| Formula | Space group | Method | Static dielectric constant |
|---|---|---|---|
| potassium scandium telluride (KScTe2) | R-3m | GGA-PBEsol | 16.3 |
| Li2MgBr4 | Pc | r2SCAN meta-GGA | 4.5 |
| Na3Mg2TaO6 | C2/m | r2SCAN meta-GGA | 11.1 |
| PdPtSn2Se2 | P21 | r2SCAN+rVV10 | 31.5 |